DFT results

Task: estimate the HSE06 on r²SCAN+rVV10 geometries result for a free-standing (010) film of 6 cation layers cut from monoclinic (P21/c) HfO2 (with 2 HF taken up on each face per 26 Å² cell) (remark: not checked against measurements; sensitive to the arrangement of H).
Answer: magnitude of the difference between its faces' vacuum levels 0.00 eV and change in ionisation energy from the bare film (from the bulk band edge, mean of both faces) -0.68 eV